Computed values

Formula, System, Method, Remark, net unpaired spin inside the atomic Voronoi polyhedron [electrons], s-orbital spin population in the atom's PAW sphere [electrons], PAW-sphere p spin population of the atom [electrons], d-orbital spin population in the atom's PAW sphere [electrons]
diamond cubic elemental silicon, "complex of substitutional N and substitutional Ge (N(Si)–Ge(Si)), charge 0, spin 1/2, about C3v symmetry, nucleus: Ge with 3 Si at 2.37 Å, part of the defect and with the most spin", HSE06, sensitive to the k-mesh, 0.508, 0.034, 0.243, -0.002